Crystal & Space group & Theory & Crystallographic density Dx [g/cm^3] & Mean NN distance [Å] & Cell parameter a [Å] & c [Å] & avg. NN distance at the S site (4 neighbors) [Å] \\
\hline
CuNaS & #129 & GGA-PBEsol & 4.024 & 2.552 & 3.856 & 6.584 & 2.400 \\